Computed values

compound, case, functional, mean Bader charge on Al atoms [e], mean Bader charge on Sc atoms [e], mean Bader charge on N atoms [e], mean Bader charge on C atoms [e], mean Bader charge on O atoms [e]
zinc blende Al0.67Sc0.33N with C on 4.17% of the anion sites and O on 4.17% of the anion sites, "stress-free, one quasi-random Al32Sc16C2N44O2 cell", r2SCAN+rVV10, 2.48, 1.88, -2.27, -3.02, -1.53